* chalcopyrite CdSnP2 in I-42d: HSE06 hybrid DFT theoretical energy gap 1.20 eV [experiment: band gap 1.16 eV (chalcopyrite)]
* RbAmO2 in #166: r2SCAN meta-GGA mean Rb Bader volume 24.2 Å3, mean Am Bader volume 18.6 Å3, mean O Bader volume 15.5 Å3